r2SCAN-D4/SMD//B3LYP-D4 with no outer waters gives the aqueous-phase addition reaction [MoO4]²⁻ + C6H6O → [MoO3(C6H5O)(OH)]²⁻ (ligand, in any protonation state: phenolate) (remark: not checked against measurements, and ωB97M-V/SMD's mean absolute error on binding constants is 9.3 log units) a decimal logarithm of the equilibrium constant K at 25 °C of -6.7.

PBE0-D3(BJ)/SMD//B3LYP-D4 with 12 explicit outer waters gives the conversion of [Ge(OH)5]⁻ by C7H6O3 into [Ge(C7H4O3)(OH)3]⁻ plus 2 H2O in aqueous solution (ligand, in any protonation state: salicylate) (remark: not checked against measurements, and ωB97M-V/SMD's mean absolute error on binding constants is 2.5 log units) a decimal logarithm of the equilibrium constant K at 25 °C of 7.4.

DLPNO-CCSD(T)/CBS//B3LYP-D4 plus ωB97M-V/SMD solvation with no outer waters gives the aqueous equilibrium [Sb(OH)6]⁻ + C2H2O4 ⇌ [Sb(C2O4)(OH)4]⁻ + 2 H2O (ligand, in any protonation state: oxalate) (remark: not checked against measurements, and ωB97M-V/SMD's mean absolute error on binding constants is 9.3 log units) a decimal logarithm of the equilibrium constant K at 25 °C of 12.1.

PBE0-D3(BJ)/SMD//B3LYP-D4 with 12 explicit outer waters predicts that the aqueous equilibrium [TiO(OH)4]²⁻ + C6H6O ⇌ [TiO(C6H5O)(OH)3]²⁻ + H2O (ligand, in any protonation state: phenolate) (remark: not checked against measurements, and ωB97M-V/SMD's mean absolute error on binding constants is 2.5 log units) has a decimal logarithm of the equilibrium constant K at 25 °C of 1.7.

LC-ωPBE-D3(BJ)/SMD//B3LYP-D4 with no outer waters gives complex formation in water (C2H2O4 + [WO2(C2HO4)(C2O4)(OH)]²⁻ → [WO(C2O4)3]²⁻ + 2 H2O) (ligand, in any protonation state: oxalate) (remark: not checked against measurements, and ωB97M-V/SMD's mean absolute error on binding constants is 9.3 log units) a decimal logarithm of the equilibrium constant K at 25 °C of 1.3.

PBE0-D3(BJ)/SMD//B3LYP-D4 with 12 explicit outer waters gives the ligand-exchange equilibrium [Sb(C2H4NO2)(OH)2(H2O)] + C2H5NO2 ⇌ [Sb(C2H4NO2)2(OH)(H2O)] + H2O in water (ligand, in any protonation state: glycinate) (remark: not checked against measurements, and ωB97M-V/SMD's mean absolute error on binding constants is 2.5 log units; a species may have a lower form) a decimal logarithm of the equilibrium constant K at 25 °C of 1.8.

LC-ωPBE-D3(BJ)/SMD//B3LYP-D4 with no outer waters predicts that the conversion of [TiO(OH)4]²⁻ and C9H7NO to [TiO(C9H6NO)(OH)3]²⁻ and H2O in the aqueous phase (ligand, in any protonation state: 8-hydroxyquinolinate) (remark: not checked against measurements, and ωB97M-V/SMD's mean absolute error on binding constants is 9.3 log units) has a decimal logarithm of the equilibrium constant K at 25 °C of 4.5.

PBE0-D3(BJ)/SMD//B3LYP-D4 with no outer waters predicts that complex formation in water (C2H2O4 + [Si(C2O4)2(OH)2]²⁻ → [Si(C2O4)3]²⁻ + 2 H2O) (ligand, in any protonation state: oxalate) (remark: not checked against measurements, and ωB97M-V/SMD's mean absolute error on binding constants is 9.3 log units) has a decimal logarithm of the equilibrium constant K at 25 °C of 10.4.

ωB97M-V/C-PCM//B3LYP-D4 with no outer waters predicts that the conversion of [Hf(C2O4)(OH)4]²⁻ and C2H2O4 to [Hf(C2O4)2(OH)2(H2O)]²⁻ and H2O in the aqueous phase (ligand, in any protonation state: oxalate) (remark: not checked against measurements, and ωB97M-V/SMD's mean absolute error on binding constants is 9.3 log units) has a decimal logarithm of the equilibrium constant K at 25 °C of 19.5.